First-principles data

Calculations on the (203)[010] symmetric tilt grain boundary in C11b WSi2 with LAK + Landauer transport (remark: the same calculation in r2SCAN missed its lab check on pure metals' clean boundaries; a lower structure may exist; sensitive to the cell, as the crystal has few channels) yield an area-normalized resistance of 12.1 fΩ m², a mean electron reflectivity of 63.7 % and a conductance per area from the Landauer formula of 0.05280 ×10¹⁵ S/m².
Calculations on MoCl5 adsorbed on a full inhibitor layer of aniline (bound by aniline + OH* → C6H6N* + H2O; 2.7 per nm²) on amorphous MoO₃, OH coverage 4.1 nm⁻² (native MoOx model) (supercell area of 1.46 nm²) with r2SCAN+rVV10 (remark: one patch of a glass that a learned potential made) yield a d_min(Mo_molecule–O_surface) of 2.06 angstrom, a precursor Mo height above the top non-hydrogen atom of the undisturbed layer of -1.6 angstrom and a Bader net charge of the adsorbate of -0.13 e.
Calculations on Hf on C's site in 4H-SiC (P63mc) (4H polytype, hexagonal (h) C site, neutral, Hf relaxed off the site, like an interstitial beside a vacancy) with PBEsol (partly with r2SCAN force constants) + T-matrix (remark: not checked against measurements; from a small supercell, whose images affect the defect strongly; rough, as it relaxed to another structure than r2SCAN's; that move may be an artifact of one k-point; rough, as its distortion may be an artifact of one k-point) yield a phonon-scattering resonance frequency f_res of 2.1 THz.
Calculations on intact adsorbed ZnCl2 on non-crystalline InGaZnO₄ carrying 6.9 OH per nm² of surface (surface coverage 0.86 nm⁻²) with r2SCAN on r2SCAN+rVV10 geometries (remark: one small patch, and a learned potential made the glass; the surface is metastable, as it has a lower form; a bond of the surface opens) yield an E_vac(with adsorbate) − E_vac(without adsorbate) of 0.31 eV.
Calculations on gaseous Cu(MeCp)2 with PBE0-D3(BJ) yield a shortest Cu–C bond distance between the central atom and a ligand of 2.030 angstrom, a largest Cu-C separation between central Cu and a ligand C of 3.033 angstrom, an intrinsic atomic orbital charge on the central Cu of 1.05 e and an atoms-in-molecules (AIM) charge of the central Cu atom of 0.67 e.
With r2SCAN meta-GGA, we obtain for an O vacancy near the interface of SiO2 on Si(110) (3.5 Å into the amorphous SiO2 from interface 1, at a site bonded to 2 Si, Fermi level at the VBM of Si, against O2 molecules) (remark: one site in one model; not checked against measurements) a ΔH_f (q = +1) of 7.76 eV and a ΔH_f (q = 0) of 5.84 eV.
With ωB97M-V/SMD//B3LYP-D4, we obtain for the aqueous cleavage of the Hf-O bond of Hf(OH)2F-OHf(OH)3 (a cluster model of HfO2) by acid hydrolysis with H3O⁺ (3 further explicit waters, etchant at 1 mol/L, hydrolysis) (remark: this method missed its lab check; the metal has fewer neighbors than in many solids, so may react far more easily than its film; the metal may hold too few waters; ωB97M-V's barriers on metals are below measured ones; forms with a further bridge, which can be much lower, were left out) a free energy of activation ΔG_act (25 °C, max. rise from reactants or any prior minimum) of 66.1 kJ/mol and a log10 of the reaction rate per bond in 1/s from the Eyring equation at 25 °C with 1 M etchant of 1.2.
With ωB97M-V//ωB97X-D3(BJ), we obtain for the gas-phase dissociation Al(iBu)⁺ → Al + iBu⁺ (rearranged) (remark: not checked against measurements) an energy change on dissociation at 0 K of 2.07 eV.
Calculations on BaPt₅ (P6/mmm, No. 191) (r2SCAN-relaxed structure) with r2SCAN+SOC + Boltzmann transport with a constant mean free path (remark: not checked against measurements) yield a transverse orbital magnetoresistance ratio averaged over three axes for field times mean free path of 100 T nm of 2.3 %, a transverse orbital magnetoresistance ratio averaged over three axes for field times mean free path of 1000 T nm of 60 %, a longitudinal orbital MR ratio [ρ(B) − ρ(0)]/ρ(0) at Bℓ = 100 T nm, three-axis mean of 0.73 % and a longitudinal orbital MR ratio [ρ(B) − ρ(0)]/ρ(0) at Bℓ = 1000 T nm, three-axis mean of 11 %.
With rev-vdW-DF2, we obtain for the cleavage of one O atom from adsorbed CH₂C(O)CHC(CH₂)O to form CH₂CCHC(CH₂)O* and O* on the Sc/Si termination of ScSi(010) (axes chosen so that c < a < b) (remark: this method missed its lab check) a transition-state energy relative to the adsorbed reactant of 1.64 eV.
Calculations on the phosphorus–technetium neutral-atom pair in isolation (lowest state found, referenced to the free atoms) with scalar-relativistic CCSD(T) (remark: not checked against measurements) yield a potential energy of interaction with the atoms 0.5 Å apart of 1205.7 eV, a potential energy of interaction with the atoms 0.6 Å apart of 691.5 eV, a potential energy of interaction with the atoms 0.7 Å apart of 423.9 eV, a potential energy of interaction with the atoms 0.8 Å apart of 267.8 eV, a potential energy of interaction with the atoms 0.9 Å apart of 168.9 eV and a potential energy of interaction with the atoms 1 Å apart of 104.5 eV.
With HSE06 ΔSCF on r2SCAN+rVV10 geometries, we obtain for a C atom (bonded to 2 H and 2 C) of intact adsorbed EtCOOH on dehydrated amorphous SiO₂ surface exposing strained silicon atoms and bearing 1.4 free OH groups per square nanometer (surface coverage 0.69 nm⁻²) (remark: its lab check passed, but had no case like this; one small patch, and a learned potential made the glass; the surface is metastable, as it has a lower form; at best metastable, as a reacted form is lower) a C 1s core ionization energy (relative to the vacuum level of the surface with no adsorbate, calibrated using one experimental peak) of 292.12 eV.